Measurements on BiCuS2 (emplectite, Pnma) find a density of 6.38 g/cm³. Calculations on monoclinic BiCuS2 in #12 with r2SCAN+D4 yield a ρ of 6.40 g/cc and a decomposition energy (negative if stable) of 28 meV atom⁻¹.